Simulation summary

AlSb(BO₃)₂ (space group R3̄); a symmetry test for piezoelectricity; largest ratio of the squared effective piezoelectric coefficient e31,f to the absolute permittivity 0.0 GPa; hydrostatic piezoelectric charge coefficient 0.0 pC/N; largest shear piezoelectric strain constant 0.0 pC/N; k²_max (thickness-shear mode) 0.0 %